Calculated properties

Task: estimate the PBEsol ΔSCF on r2SCAN+rVV10 geometries result for a Cl atom (bonded to W) of intact adsorbed WOCl4 on bare Ir(111) (coverage 0.98 per nm²) (remark: its lab check passed, but had no case like this; partly dissociated, with a bond stretched by over 18%; at best metastable, as a reacted form is lower; a charge-transfer final state, so the main line may lie higher).
Answer: core-level Cl 2p3/2 binding energy (from the Fermi level, calibrated to one measured line) 198.14 eV